Computed values

Task: estimate the r2SCAN+rVV10 result for RbPt2IrSe6 [P-31m].
Answer: shear modulus 17 GPa and Young's modulus 43 GPa